{"compound": "RuPd12Pt3", "space_group": "#123", "method": "r²SCAN", "average Bader volume per Ru atom [Å3]": 14.4, "average Bader volume per Pd atom [Å3]": 14.5, "average Bader volume per Pt atom [Å3]": 17.0}
{"compound": "Zr3Cu2In3", "space_group": "P-62m", "method": "r²SCAN", "average Bader volume per Zr atom [Å3]": 16.2, "average Bader volume per Cu atom [Å3]": 17.9, "average Bader volume per In atom [Å3]": 24.1}
{"compound": "Mg6Pd5Sb", "space_group": "Immm", "method": "r²SCAN", "average Bader volume per Mg atom [Å3]": 5.7, "average Bader volume per Pd atom [Å3]": 27.1, "average Bader volume per Sb atom [Å3]": 31.9}
{"compound": "La2AgZn6", "space_group": "#225", "method": "r²SCAN", "average Bader volume per La atom [Å3]": 23.7, "average Bader volume per Ag atom [Å3]": 22.4, "average Bader volume per Zn atom [Å3]": 19.1}
{"compound": "Co5PdS8", "space_group": "#216", "method": "r²SCAN", "average Bader volume per Co atom [Å3]": 9.8, "average Bader volume per Pd atom [Å3]": 18.8, "average Bader volume per S atom [Å3]": 18.2}
{"compound": "NbMo2Cr", "space_group": "F-43m", "method": "r²SCAN", "average Bader volume per Nb atom [Å3]": 14.6, "average Bader volume per Mo atom [Å3]": 16.9, "average Bader volume per Cr atom [Å3]": 12.7}
{"compound": "Ca(PF6)2", "space_group": "#115", "method": "r²SCAN+rVV10", "average Bader volume per Ca atom [Å3]": 11.5, "average Bader volume per P atom [Å3]": 2.1, "average Bader volume per F atom [Å3]": 13.7}
{"compound": "NbCr2P", "space_group": "#63", "method": "r²SCAN", "average Bader volume per Nb atom [Å3]": 15.1, "average Bader volume per Cr atom [Å3]": 11.9, "average Bader volume per P atom [Å3]": 16.6}
{"compound": "Ho5Ir2", "space_group": "#15", "method": "r²SCAN", "average Bader volume per Ho atom [Å3]": 21.1, "average Bader volume per Ir atom [Å3]": 36.2}
{"compound": "NiRhZnGe", "space_group": "#119", "method": "r²SCAN", "average Bader volume per Ni atom [Å3]": 11.4, "average Bader volume per Rh atom [Å3]": 15.9, "average Bader volume per Zn atom [Å3]": 10.4, "average Bader volume per Ge atom [Å3]": 13.3}
{"compound": "C14H13BrO3", "space_group": "#2", "method": "r²SCAN+rVV10", "average Bader volume per C atom [Å3]": 9.5, "average Bader volume per H atom [Å3]": 6.3, "average Bader volume per O atom [Å3]": 16.7, "average Bader volume per Br atom [Å3]": 35.1}
{"compound": "NaCuNpBr6", "space_group": "#163", "method": "r²SCAN+U+rVV10", "average Bader volume per Na atom [Å3]": 9.6, "average Bader volume per Cu atom [Å3]": 13.3, "average Bader volume per Np atom [Å3]": 19.5, "average Bader volume per Br atom [Å3]": 36.6}
{"compound": "Na2NpSe3", "space_group": "#12", "method": "r²SCAN+rVV10", "average Bader volume per Na atom [Å3]": 9.6, "average Bader volume per Np atom [Å3]": 20.2, "average Bader volume per Se atom [Å3]": 38.2}
{"compound": "Ta3C2", "space_group": "#166", "method": "r²SCAN", "average Bader volume per Ta atom [Å3]": 13.7, "average Bader volume per C atom [Å3]": 11.2}
{"compound": "TlBaSrYCu2O7", "space_group": "#6", "method": "r²SCAN+U", "average Bader volume per Tl atom [Å3]": 19.1, "average Bader volume per Ba atom [Å3]": 22.0, "average Bader volume per Sr atom [Å3]": 16.5, "average Bader volume per Y atom [Å3]": 11.8, "average Bader volume per Cu atom [Å3]": 9.7, "average Bader volume per O atom [Å3]": 13.1}
{"compound": "NaAuPo", "space_group": "#62", "method": "r²SCAN+rVV10", "average Bader volume per Na atom [Å3]": 9.9, "average Bader volume per Au atom [Å3]": 31.4, "average Bader volume per Po atom [Å3]": 47.6}